| formula | space group | case | method | energy difference ΔE with respect to the unstrained lattice [meV/atom] | σ (uniaxial, tension positive) [GPa] |
|---|---|---|---|---|---|
| Ga2S2Te | Cc | +3% uniaxial strain along [100] | r2SCAN meta-GGA | 3.371 | 1.323 |